Simulation summary

An N atom (bonded to 2 Si at 1.72 to 1.75 Å with an angle of 90°; 0.0 Å from the defect's centre; 1.2 Å into the amorphous Si3N4 from the interface) at an N dangling bond (backed by two Si) (charge 0; spin moment 1 μB; 1.2 Å into the amorphous Si3N4 from the interface) in a stack of structural model 2 of the SiO<sub>2</sub> film on Si<sub>3</sub>N<sub>4</sub> was studied in HSE06 (remark: one small model of the interface), where its IAO partial charge on N in the ground state equals -0.83 e.